Compound, Symmetry, Case, Method, Remark, E_vac − EF [eV]
monoclinic Zn4Ga5Al2, #12, "(001) surface, 12.1 Å thick", PBEsol, -, 4.4
cubic MgHfZn2, #225, "(110) surface, 9.1 Å thick", SOGGA, -, 4.3
rhombohedral La3ZnN, #167, "(11-20) surface, 3.5 Å thick", r2SCAN+D3(BJ), -, 2.6
Ta2AgF12, P-1, "sheet, 1 layer", SOGGA, -, 8.5
VMo2, -, "(010)-oriented slab, around 11 Å thick, {110} surface in the parent cubic setting, substitutional Cr on the outermost V sites", PBEsol, -, 4.6
Ni3Sb2As2, P21/c, "(010) surface, 9.5 Å film", r²SCAN, -, 4.8
tetragonal Sc5SnBi4, #87, "(100) surface, 9.4 Å thick", r2SCAN+D3(BJ)+SOC, -, 4.3
hexagonal MgAg3, #194, "(0001) surface, 9.5 Å thick", AM05, doubtful, 4.1
orthorhombic BaMg2Au, #63, "(001) surface, 12.6 Å thick", r2SCAN+SOC, -, 3.2
Fe8N, -, "(101)-oriented slab, ~8 Å thick, outermost Fe replaced by Co", optPBE-vdW, -, 5.2
Li, -, "(0001)-oriented slab, ~15 Å thick, outermost Li replaced by Mn", PBEsol, -, 3.7
orthorhombic NbW2Mo3, #65, "(100) surface, 9.0 Å thick", r2SCAN+SOC, -, 4.7
Ti3In2, -, "(10-11) film, about 8 Å thick ({411} on the underlying cubic axes), with Tl for the outermost In", HSE06, doubtful, 4.2
hexagonal Co3PtNi3, #176, "(0001) surface, 8.2 Å thick", r²SCAN, -, 5.0
tetragonal Sr4AuGa, #123, "(110) surface, 10.9 Å thick", WC, -, 1.7
VPd2, -, "(100) film, about 12 Å thick, with Cu for the outermost Pd", HSE06, -, 4.4
tetragonal VCr2Mn, #139, "(100) surface, 10.0 Å thick", r²SCAN, -, 4.9
trigonal BaInGe, #156, "(11-20) surface, 11.4 Å thick", mBEEF, -, 3.5
tetragonal Zr8Cu, #139, "(100) surface, 14.2 Å thick", PBEsol, -, 3.5
cubic TiCoNiZn, #216, "(110) surface, 10.2 Å thick", HSE06, -, 4.5
ZrPdGe, P21/m, "(010) surface, 7.9 Å film", r2SCAN+SOC, -, 4.3
monoclinic PtSbAs, #14, "(010) surface, 9.4 Å thick", r2SCAN+SOC, -, 4.9
hexagonal La3PdSn3Ge2, #189, "(10-10) surface, 6.6 Å thick", BEEF-vdW, -, 2.8
monoclinic PdAu2Sn4, #12, "(110) surface, 11.7 Å thick", HSE06, -, 4.3